Simulation summary

In2O3 (cubic, Ia-3) with 6.25% Ga occupancy of the In sublattice (1.9×10²¹ cm⁻³) (r2SCAN cell dimensions of the dopant-free crystal, periodic neutral dopants on 6-coordinate sites with O ligands, local point group -3, spin-orbit effects excluded) was studied in HSE06 on r²SCAN geometries (remark: this method missed its lab check; another form is close in energy, and other methods may prefer it), where its calculated change in the gap between the host-like VBM and CBM on doping equals -0.049 eV.